According to HSE06, PdNi<sub>2</sub>Si<sub>4</sub> (Cm) has a DOS near E<sub>F</sub> (about ±0.4 eV) of 0.251 states/eV per atom.
According to EAM (force field), Cu5CoPt2Ni6 (Cm) has a shear modulus (VRH average) of 62.40 GPa, a Hill-averaged Young's modulus of 165.9 GPa, a largest normal-mode wavenumber at the simulation cell's Brillouin-zone center of 293.2 cm^-1, a Poisson's ratio (Voigt–Reuss–Hill average) of 0.329, an isotropic aggregate V<sub>P</sub> of 4.612 km/s and an isotropic aggregate V<sub>S</sub> of 2.328 km/s.